Calculated properties

linear response in PBEsol gives lithium silver boride (LiAgB$_2$) (No. 160) an electron-phonon coupling λ of 0.74.
linear response in PBEsol gives strontium rhodium arsenide (SrRh$_3$As) (No. 99) an electron-phonon coupling λ of 0.47.